First-principles data

We ran r²SCAN on Y<sub>4</sub>RhSe<sub>3</sub> (space group No. 139) (remark: the magnetic order is undecided) and found that its maximum on-site magnetic moment is 0.10 μB, its saturation magnetisation μ_0M_s is 0.06 T, its magnitude of the spin polarisation P at the Fermi energy is 9 % and its FM stabilisation energy against the most favourable competing order is 1 meV per magnetic atom.
We ran r²SCAN on LuNi4 (space group P3112) (remark: the magnetic order is undecided) and found that its maximum on-site magnetic moment is 0.42 μB, its saturation magnetisation μ_0M_s is 0.21 T, its magnitude of the spin polarisation P at the Fermi energy is 52 % and its FM stabilisation energy against the most favourable competing order is 2 meV per magnetic atom.
We ran r2SCAN+U on Sr<sub>3</sub>Cu<sub>3</sub>Mn<sub>2</sub>O<sub>4</sub>S<sub>3</sub> (space group No. 3) and found that its maximum on-site magnetic moment is 3.92 μB, its saturation magnetisation μ_0M_s is 0.00 T, its magnitude of the spin polarisation P at the Fermi energy is 0.00 % and its FM stabilisation energy against the most favourable competing order is -22 meV per magnetic atom.
We ran r2SCAN+U+rVV10 on GeV<sub>2</sub>F<sub>12</sub> (space group No. 4) (remark: the magnetic order is undecided) and found that its maximum on-site magnetic moment is 0.73 μB, its saturation magnetisation μ_0M_s is 0.13 T and its FM stabilisation energy against the most favourable competing order is 0.0 meV per magnetic atom.
When Y2Cu2O5 (space group Pna21) is calculated with HSE06 (remark: the magnetic order is undecided), the maximum on-site magnetic moment is 0.71 μB, the saturation magnetisation μ_0M_s is 0.00 T and the FM stabilisation energy against the most favourable competing order is 0.0 meV per magnetic atom.
We ran r2SCAN+rVV10 on MnIn18Ga17As35Se (space group Pm) and found that its maximum on-site magnetic moment is 4.17 μB, its saturation magnetisation μ_0M_s is 0.00 T and its FM stabilisation energy against the most favourable competing order is -3 meV per magnetic atom.
We ran r²SCAN on UNTe (space group No. 129) and found that its maximum on-site magnetic moment is 1.40 μB and its saturation magnetisation μ_0M_s is 0.33 T.
When Mn<sub>15</sub>RuN<sub>16</sub> (space group No. 229) is calculated with r²SCAN, the maximum on-site magnetic moment is 3.31 μB, the saturation magnetisation μ_0M_s is 0.12 T, the magnitude of the spin polarisation P at the Fermi energy is 0.00 % and the FM stabilisation energy against the most favourable competing order is -106 meV per magnetic atom.
We ran r²SCAN on LaEuN3 (space group Cmcm) and found that its maximum on-site magnetic moment is 6.29 μB, its saturation magnetisation μ_0M_s is 0.84 T, its magnitude of the spin polarisation P at the Fermi energy is 45 % and its FM stabilisation energy against the most favourable competing order is 7.6 meV per magnetic atom.
When CrSCl (space group No. 59) is calculated with r2SCAN+rVV10 (remark: the magnetic order is undecided), the maximum on-site magnetic moment is 2.76 μB, the saturation magnetisation μ_0M_s is 0.58 T and the FM stabilisation energy against the most favourable competing order is 0.0 meV per magnetic atom.
We ran r2SCAN+U on Sc<sub>7</sub>W<sub>3</sub>O<sub>20</sub> (space group No. 18) (remark: the magnetic order is undecided) and found that its maximum on-site magnetic moment is 0.45 μB.
When Ag<sub>21</sub>Cu<sub>3</sub>Si<sub>7</sub>BO<sub>32</sub> (space group No. 146) is calculated with r²SCAN, the maximum on-site magnetic moment is 0.63 μB, the saturation magnetisation μ_0M_s is 0.13 T, the magnitude of the spin polarisation P at the Fermi energy is 58 % and the FM stabilisation energy against the most favourable competing order is 6 meV per magnetic atom.
We ran r²SCAN on FeCo4Al3 (space group P4/mmm) and found that its maximum on-site magnetic moment is 3.02 μB, its saturation magnetisation μ_0M_s is 0.00 T, its magnitude of the spin polarisation P at the Fermi energy is 0.00 % and its FM stabilisation energy against the most favourable competing order is -12 meV per magnetic atom.
We ran r2SCAN+U on Ni<sub>3</sub>CoO<sub>4</sub> (space group No. 221) and found that its maximum on-site magnetic moment is 2.58 μB, its saturation magnetisation μ_0M_s is 0.00 T and its FM stabilisation energy against the most favourable competing order is -98 meV per magnetic atom.
When Ti<sub>2</sub>Ni<sub>4</sub>Pd<sub>5</sub>Zn (space group No. 123) is calculated with r²SCAN (remark: the magnetic order is undecided), the maximum on-site magnetic moment is 0.25 μB, the saturation magnetisation μ_0M_s is 0.06 T, the magnitude of the spin polarisation P at the Fermi energy is 58 % and the FM stabilisation energy against the most favourable competing order is 1 meV per magnetic atom.
We ran r2SCAN+rVV10 on GdCuHg<sub>6</sub>Cd<sub>8</sub>Te<sub>8</sub>Se<sub>8</sub> (space group No. 6) (remark: the magnetic order is undecided) and found that its maximum on-site magnetic moment is 7.02 μB, its saturation magnetisation μ_0M_s is 0.08 T and its FM stabilisation energy against the most favourable competing order is -1 meV per magnetic atom.
We ran r2SCAN+U on CoThO<sub>3</sub> (space group No. 62) and found that its maximum on-site magnetic moment is 2.57 μB, its saturation magnetisation μ_0M_s is 0.00 T and its FM stabilisation energy against the most favourable competing order is -55 meV per magnetic atom.
When MnTa<sub>12</sub>Mo<sub>11</sub>O<sub>48</sub> (space group No. 69) is calculated with r2SCAN+U (remark: the magnetic order is undecided), the maximum on-site magnetic moment is 3.39 μB, the saturation magnetisation μ_0M_s is 0.01 T and the FM stabilisation energy against the most favourable competing order is -64 meV per magnetic atom.
When Nb4VS4 (space group C2/m) is calculated with r²SCAN, the maximum on-site magnetic moment is 1.61 μB, the saturation magnetisation μ_0M_s is 0.00 T, the magnitude of the spin polarisation P at the Fermi energy is 0.00 % and the FM stabilisation energy against the most favourable competing order is -102 meV per magnetic atom.
When Ti<sub>2</sub>Fe<sub>3</sub>Sn (space group No. 164) is calculated with r²SCAN, the maximum on-site magnetic moment is 2.56 μB, the saturation magnetisation μ_0M_s is 0.60 T, the magnitude of the spin polarisation P at the Fermi energy is 29 % and the FM stabilisation energy against the most favourable competing order is 75.3 meV per magnetic atom.
When Ni<sub>2</sub>GeTe (space group No. 160) is calculated with r²SCAN (remark: the magnetic order is undecided), the maximum on-site magnetic moment is 0.71 μB, the saturation magnetisation μ_0M_s is 0.01 T, the magnitude of the spin polarisation P at the Fermi energy is 2 % and the FM stabilisation energy against the most favourable competing order is 2 meV per magnetic atom.
When KNb<sub>2</sub>N<sub>3</sub> (space group No. 166) is calculated with r²SCAN (remark: the magnetic order is undecided), the maximum on-site magnetic moment is 0.06 μB, the saturation magnetisation μ_0M_s is 0.04 T, the magnitude of the spin polarisation P at the Fermi energy is 19 % and the FM stabilisation energy against the most favourable competing order is 1 meV per magnetic atom.
We ran r²SCAN on Mg<sub>2</sub>Ti<sub>7</sub>O<sub>15</sub> (space group No. 11) and found that its maximum on-site magnetic moment is 0.46 μB, its saturation magnetisation μ_0M_s is 0.08 T and its magnitude of the spin polarisation P at the Fermi energy is 99 %.
When V<sub>13</sub>O<sub>16</sub> (space group No. 217) is calculated with r²SCAN, the maximum on-site magnetic moment is 1.81 μB, the saturation magnetisation μ_0M_s is 0.00 T, the magnitude of the spin polarisation P at the Fermi energy is 0.00 % and the FM stabilisation energy against the most favourable competing order is -222.2 meV per magnetic atom.